* YNi2Si2 (I4/mmm), +2% biaxial strain in the (110) plane, other dimensions held: PET-OMAD-S (machine-learned potential) E(ε) − E(0) 10.70 meV/atom, average in-plane normal stress (+ tensile, − compressive) 5.640 GPa
* PtK2Te2 (Cmc2_1): r2SCAN+D3(BJ)-ATM theoretical minimum vertical band gap 1.633 eV
* TaNbNi2 (P4/mmm): r2SCAN meta-GGA DOS near E_F (about ±0.2 eV) 0.869 states/eV per atom, Drude ħω_p (rms average over x, y and z) 6.524 eV, ħω_p,ab 6.569 eV, unscreened plasma frequency along c 6.431 eV, orientation-averaged ρλ product 6.115 10⁻¹⁶ Ω m², in-plane ρλ product 6.032 10⁻¹⁶ Ω m²
* CsO3Cl (R3m), in the CsO3Br lattice: HSE06 hybrid DFT mean distance to the closest neighbouring atom 1.839 Å, average Cl-site bond length (3 nearest neighbors) 1.474 Å